* hexagonal Ga1 Mg14 Sn1 in P-6m2, #187: SG4 electronic density of states near the Fermi level (within about 0.4 eV) 0.418 states/eV per atom
* orthorhombic Ba1 Zn5 in Cmcm, #63, La-on-Ba substitution, 1 of 4 replaced: AM05 electronic density of states near the Fermi level (within about 0.4 eV) 0.385 states/eV per atom
* orthorhombic Au1 La2 Mg4 Ni1 in Amm2, #38, neutral Mg vacancy (next to 1 Au, 5 La, 4 Mg and 2 Ni), 32-atom supercell: DFT-PBEsol electronic density of states near the Fermi level (within about 0.4 eV) 0.669 states/eV per atom
* monoclinic C1 Si4 in C2/m, #12, neutral C vacancy, 30-atom supercell: SCAN+rVV10 electronic density of states near the Fermi level (within about 0.4 eV) 0.149 states/eV per atom